Computed values

When the reaction Si-O + CH3OH → Si-OCH3 + H-O of one molecule with one Si-O bond in SiOCN (amorphous, 11 at% H, model formula Si40O40N18C10H14) (transition state for one representative 1.62 Å bond, attacked Si coordinated to 2 O and 2 N, leaving O coordinated to 2 Si at 130° to that bond) is calculated with r²SCAN+rVV10 (remark: the glass is a bond-switching model), the QTAIM charge of the attacked Si center is 3.16 e, the q_Bader(leaving O) is -1.51 e, the Bader charge on the O atom of the molecule is -1.36 e and the atoms-in-molecules (AIM) net charge of the transferred hydrogen is 0.65 e.
When the insertion channel of the gas-phase SiCl2 + Ti(CH3)Cl3 reaction leading to Ti(SiCl3)(CH3)Cl2 is calculated with ωB97X-D3(BJ), the change in entropy from reactants to products at 298 K and 1 bar is -156.2 J/(mol K) and the ΔZPE_rxn is 2.5 kJ/mol.
When the gas-phase dissociation MnEt(CO)4⁻ (rearranged) → Mn(CO)4 + C2H5⁻ is calculated with ωB97M-V//ωB97X-D3(BJ) (remark: not checked against measurements; the double hybrid and the other functionals disagree; far from the other functionals; a ground state's spin is unsure), the D(0 K) is 4.20 eV.
When substitutional As on the Si site at the Si-core 90° Shockley partial in the basal plane of SiC (silicon carbide) in P63mc (4H polytype, Burgers vector 1/3⟨1-100⟩, line along ⟨11-20⟩, glide plane (0001), core structure: glide set, with the single-period reconstruction, one defect per 12.3 Å of line) is calculated with DFT (r2SCAN) (remark: this method missed its lab check in Si), the binding energy to the dislocation in charge state +1 (positive = attractive) is 0.89 eV.
We ran DFT (LDA) on a single quintuple layer of In2S2Se in the α-In2Se3 type with S-In-S-In-Se atomic sheets from the bottom (relaxation started from the polar configuration with the tetrahedral metal site below the octahedral one) (remark: not checked against measurements; another form is lower than the polar one) and found that its in-plane lattice parameter a is 3.883 Å, its thickness between the outermost atomic planes is 6.41 Å, its out-of-plane offset of the central anion from the metals' mean height, positive upward is 0.406 Å, its out-of-plane polarization P_2D (positive upward) is -11.54 pC/m and its electrostatic potential difference (top vacuum minus bottom vacuum) is -1.303 V.
When a Si atom (bonded to N and 3 C) of intact adsorbed SiMe3(NH2) on pristine Cu(111) (surface coverage 1.14 nm⁻²) is calculated with r²SCAN on r²SCAN+rVV10 geometries (remark: the hole is probably overscreened in this small cell), the final-state Bader charge of Si, including the core-hole charge is 2.10 e and the Bader electrons gained by the adsorbate upon core-hole creation (overestimates the charge transfer) is 0.36.
When the reaction NiCp(NO)(g) + 5 H2O(g) → Ni(s) + 5 CO(g) + 15/2 H2(g) + NO(g) is calculated with optB88-vdW//rev-vdW-DF2 (remark: this method missed its lab check, putting depositions too far uphill), the electronic energy of reaction is 8.13 eV, the reaction Gibbs energy at 200 °C with all gaseous species at partial pressures of 1 bar is 1.71 eV, the reaction Gibbs energy at 300 °C with all gaseous species at partial pressures of 1 bar is 0.72 eV and the reaction Gibbs energy at 400 °C with all gaseous species at partial pressures of 1 bar is -0.30 eV.
We ran RPBE//rev-vdW-DF2 on adsorbed TaF5 on the silicon-terminated (10-12) surface of TaSi2 already bearing 3.9 N(CH3)2 per square nanometer (slab cell with a surface area of 1.53 nm²) (remark: the same calculation in rev-vdW-DF2 missed its lab check on clean surfaces) and found that its adsorption energy E_ads (negative = bound) is 0.17 eV.
When S_As at the As core of the 30° Shockley partial dislocation in AlAs (aluminum arsenide) in F-43m (Burgers vector 1/6⟨112⟩, line along ⟨110⟩, glide plane (111), core structure: glide set, with its core atoms paired along the line, one defect per 16.1 Å of line) is calculated with HSE06 on r²SCAN geometries (remark: the same calculation in r2SCAN missed its lab check in Si; includes the potential of a charged line, which depends on the cell), the defect–dislocation interaction energy at EF = Eg/2 above the VBM, attraction counted as positive, charge -1 at the core and +1 in bulk is 0.95 eV and the binding energy to the dislocation in charge state +1 (positive = attractive) is 0.10 eV.
When La_{Si} in IrSi (iridium monosilicide) in Pnma (rich limits from the elemental reference phases or the onset of spontaneous vacancy formation, neglecting secondary compound phases) is calculated with RPBE on r²SCAN geometries (remark: not checked against measurements; may not be converged with the cell's size), the La impurity formation energy in the Ir-rich limit, referenced to bulk La is 1.54 eV and the La impurity formation energy in the Si-rich limit, referenced to bulk La is 2.86 eV.
We ran HSE06 on r²SCAN geometries on an O atom (bonded to 2 Ga and 1 Zn at 1.84 to 2.10 Å) (the lower in coupling of 2 such) in amorphous Ga-Zn oxide (Ga:Zn = 2:1) (defect-free, quenched sample 6) (remark: such values missed their lab check; a learned potential made the glass) and found that its ¹⁷O quadrupole coupling C_Q (eQV_zz/h) is 4.12 MHz.
When NH2 adsorbed on bare GaSb(110) (coverage 0.63 per nm², intact) is calculated with HSE06-D3//r²SCAN+rVV10 (remark: the same calculation in r2SCAN+rVV10 missed its lab check), the adsorption energy (negative if bound) is -2.05 eV.
When the gas-phase ligand exchange Ni(acac)2 + SiH(CH3)3 → NiH(acac) + Si(CH3)3(OC(CH3)(CHC(CH3)(O))) (acac: acetylacetonate) is calculated with PBE0-D3(BJ)//ωB97X-D3(BJ) (remark: not checked against measurements; a ground state's spin is unsure), the 298 K reaction enthalpy is 121.0 kJ/mol.
We ran rev-vdW-DF2 on the band of the Ru-C stretch of CH bonded to two C and Ru (mixed with the skeletal bend at C bonded to three C and Ru; skeletal bend at CH bonded to two C and Ru; 5 modes per cell) at the reacting site after the step Ru(EtCp)2 → C14H17Ru* + H* (Ru(EtCp)2 dissociates at a C-H bond of an ethyl's CH3) on Ir(111), with a quarter layer of O in fcc hollows (2×2) (1.0 nm² cell) (remark: not checked against measurements; the product may have lower forms) and found that its absolute IR intensity A per cell (E-field perpendicular to the surface) is 9.4 km/mol.
We ran DFT (r2SCAN) on a Ga atom (bonded to 5 O at 1.92 to 1.96 Å) in In-Ga-O in the amorphous phase (In:Ga at. ratio 1:5) (no defects, quench #7) (remark: such values missed their lab check; a learned potential made the glass) and found that its quadrupole interaction constant C_Q of the ⁷¹Ga nucleus is 18.7 MHz and its EFG asymmetry parameter η is 0.69.
We ran hybrid DFT (HSE06) on polar orthorhombic (Pca21) HfO2 with Se on 1.56% of the anion sites (stress-free, Hf32O63Se cell) (remark: not checked against measurements) and found that its mean high-frequency relative permittivity is 4.53.